NNb2 (space group P-31m), V_Nb–F complex, F coordination: 3 Nb + 3 N
functional: DFT-r2SCAN
minimum F-Nb distance: 2.12 Å
minimum F-N distance: 2.52 Å
F offset from the closest perfect-lattice Nb position (a vacancy): 1.24 Å